First-principles data

Ta2NbB3O12 in I4_1/amd by r2SCAN meta-GGA => theoretical band gap 3.46 eV
TlNdTe2 in R-3m by HSE06 hybrid DFT (remark: 4f levels left out) => theoretical direct band gap 1.80 eV
Ag3Au3Ge10P12 in R3m by HSE06 hybrid DFT => theoretical band gap 0.86 eV
WO2 in P-6m2 by r2SCAN+rVV10 => crystallographic density Dx 9.72 g/cm^3, decomposition energy (negative if stable) 74 meV atom⁻¹, cohesive energy 6.77 eV per atom [experiment: WO2 (P21/c): cohesive energy 6.71 eV per atom (heats of formation); WO2 (monoclinic, P21/c): density 10.82 g/cm³ (X-ray density)]